Simulation summary

crystal, symmetry, system, method, d_min(B–O) at the defect [Å], average F–Be bond length over 3 bonds to the defect F [Å], total spin magnetic moment [μ_B]
wurtzite BeO, P63mc, "B(Be)–F(O) center, charge state 0, C1 symmetry", r²SCAN, 1.463, 1.697, 0